{"formula": "gaseous IrF2Cl2", "case": "name: dichlorodifluoroiridium", "xc": "binary-encounter-Bethe (BEB) theory on Hartree-Fock orbitals with an ωB97M-V threshold", "remark": "not checked against measurements; its ionization threshold is unsure", "total electron-impact ionization cross section at 12 eV [Å²]": 0.0540, "total electron-impact ionization cross section at 15 eV [Å²]": 0.687}
{"formula": "gaseous HfCl3(OtBu)", "case": "name: (tert-butoxo)trichlorohafnium", "xc": "binary-encounter-Bethe (BEB) theory on Hartree-Fock orbitals with an ωB97M-V threshold", "remark": "not checked against measurements", "total electron-impact ionization cross section at 12 eV [Å²]": 0.229, "total electron-impact ionization cross section at 15 eV [Å²]": 2.01}
{"formula": "gaseous InH2Br", "case": "name: bromodihydridoindium", "xc": "binary-encounter-Bethe (BEB) theory on G0W0 levels//ωB97X-D3(BJ)", "remark": "not checked against measurements", "total electron-impact ionization cross section at 12 eV [Å²]": 0.633, "total electron-impact ionization cross section at 15 eV [Å²]": 2.28, "total electron-impact ionization cross section at 20 eV [Å²]": 4.65, "total electron-impact ionization cross section at 30 eV [Å²]": 7.38, "total electron-impact ionization cross section at 50 eV [Å²]": 9.35, "total electron-impact ionization cross section at 70 eV [Å²]": 9.55}
{"formula": "gaseous NbF5(NMe3)", "case": "name: pentafluoro(trimethylamine)niobium", "xc": "binary-encounter-Bethe (BEB) theory on Hartree-Fock orbitals with an ωB97M-V threshold", "remark": "not checked against measurements", "total electron-impact ionization cross section at 12 eV [Å²]": 0.0714, "total electron-impact ionization cross section at 15 eV [Å²]": 0.353, "total electron-impact ionization cross section at 20 eV [Å²]": 2.43, "total electron-impact ionization cross section at 30 eV [Å²]": 7.94, "total electron-impact ionization cross section at 50 eV [Å²]": 13.7, "total electron-impact ionization cross section at 70 eV [Å²]": 16.0}
{"formula": "gaseous FeOBr2", "case": "name: dibromooxoiron", "xc": "binary-encounter-Bethe (BEB) theory on G0W0 levels//ωB97X-D3(BJ)", "remark": "not checked against measurements", "total electron-impact ionization cross section at 12 eV [Å²]": 0.356, "total electron-impact ionization cross section at 15 eV [Å²]": 2.15, "total electron-impact ionization cross section at 20 eV [Å²]": 5.10, "total electron-impact ionization cross section at 30 eV [Å²]": 8.89, "total electron-impact ionization cross section at 50 eV [Å²]": 12.0, "total electron-impact ionization cross section at 70 eV [Å²]": 12.6}
{"formula": "gaseous BMe2Cl", "case": "name: chlorodimethylborane", "xc": "binary-encounter-Bethe (BEB) theory on G0W0 levels//ωB97X-D3(BJ)", "remark": "not checked against measurements", "total electron-impact ionization cross section at 12 eV [Å²]": 0.111, "total electron-impact ionization cross section at 15 eV [Å²]": 1.17, "total electron-impact ionization cross section at 20 eV [Å²]": 4.03, "total electron-impact ionization cross section at 30 eV [Å²]": 7.99, "total electron-impact ionization cross section at 50 eV [Å²]": 11.1, "total electron-impact ionization cross section at 70 eV [Å²]": 11.6}
{"formula": "gaseous ZrCl4(thf)", "case": "name: tetrachloro(tetrahydrofuran)zirconium", "xc": "binary-encounter-Bethe (BEB) theory on G0W0 levels//ωB97X-D3(BJ)", "remark": "not checked against measurements", "total electron-impact ionization cross section at 12 eV [Å²]": 0.380, "total electron-impact ionization cross section at 15 eV [Å²]": 4.10, "total electron-impact ionization cross section at 20 eV [Å²]": 11.1, "total electron-impact ionization cross section at 30 eV [Å²]": 20.8, "total electron-impact ionization cross section at 50 eV [Å²]": 28.6, "total electron-impact ionization cross section at 70 eV [Å²]": 30.1}
{"formula": "gaseous SeOCl2", "case": "name: dichlorooxoselenium", "xc": "binary-encounter-Bethe (BEB) theory on G0W0 levels//ωB97X-D3(BJ)", "remark": "not checked against measurements", "total electron-impact ionization cross section at 12 eV [Å²]": 0.0814, "total electron-impact ionization cross section at 15 eV [Å²]": 1.36, "total electron-impact ionization cross section at 20 eV [Å²]": 4.07, "total electron-impact ionization cross section at 30 eV [Å²]": 7.84, "total electron-impact ionization cross section at 50 eV [Å²]": 11.0, "total electron-impact ionization cross section at 70 eV [Å²]": 11.7}
{"formula": "gaseous Si(SiMe3)F3", "case": "name: trifluoro(trimethylsilyl)silane", "xc": "binary-encounter-Bethe (BEB) theory on G0W0 levels//ωB97X-D3(BJ)", "remark": "not checked against measurements", "total electron-impact ionization cross section at 12 eV [Å²]": 0.201, "total electron-impact ionization cross section at 15 eV [Å²]": 1.26, "total electron-impact ionization cross section at 20 eV [Å²]": 4.95, "total electron-impact ionization cross section at 30 eV [Å²]": 11.0, "total electron-impact ionization cross section at 50 eV [Å²]": 16.3, "total electron-impact ionization cross section at 70 eV [Å²]": 17.8}
{"formula": "gaseous Si(OH)(OtBu)3", "case": "name: tris(tert-butoxy)(hydroxy)silane", "xc": "binary-encounter-Bethe (BEB) theory on G0W0 levels//ωB97X-D3(BJ)", "remark": "not checked against measurements", "total electron-impact ionization cross section at 12 eV [Å²]": 0.676, "total electron-impact ionization cross section at 15 eV [Å²]": 4.47, "total electron-impact ionization cross section at 20 eV [Å²]": 14.3, "total electron-impact ionization cross section at 30 eV [Å²]": 29.0, "total electron-impact ionization cross section at 50 eV [Å²]": 41.6, "total electron-impact ionization cross section at 70 eV [Å²]": 44.6}
{"formula": "gaseous FeO(OH)", "case": "name: hydroxooxoiron", "xc": "binary-encounter-Bethe (BEB) theory on Hartree-Fock orbitals with an ωB97M-V threshold", "remark": "not checked against measurements; its ionization threshold is unsure; a ground state's spin is unsure", "total electron-impact ionization cross section at 12 eV [Å²]": 0.0711, "total electron-impact ionization cross section at 15 eV [Å²]": 0.590}
{"formula": "gaseous NI", "case": "name: nitrogen monoiodide", "xc": "binary-encounter-Bethe (BEB) theory on G0W0 levels//ωB97X-D3(BJ)", "remark": "not checked against measurements", "total electron-impact ionization cross section at 12 eV [Å²]": 0.365, "total electron-impact ionization cross section at 15 eV [Å²]": 1.44, "total electron-impact ionization cross section at 20 eV [Å²]": 3.08, "total electron-impact ionization cross section at 30 eV [Å²]": 5.14, "total electron-impact ionization cross section at 50 eV [Å²]": 6.59, "total electron-impact ionization cross section at 70 eV [Å²]": 6.74}